Calculated properties

Within rev-vdW-DF2, an ordered monolayer of the amine C18H39N (R-NH2 → RNH2*, R = octadecyl) on bare α-Al2O3(1-102) (remark: not checked against measurements; a small difference, which magnifies errors) is found to have a reaction energy ΔEr per molecule inserted into the monolayer (from 2.74 to 4.11 molecules/nm², negative if downhill) of -3.4 eV.
Within r²SCAN+rVV10 on r²SCAN geometries, mode I cleavage on (111) in CTa (Fm-3m, #225) (split across an interplanar gap of 1.29 Å, exposing carbon on one face and tantalum on the opposite face) (remark: not checked against measurements; may depend on the slab's thickness; r2SCAN probably overstates the clean faces' magnetism) is found to have an ideal work of separation to form two surfaces relaxed with (1×1) periodicity of 9.29 J/m².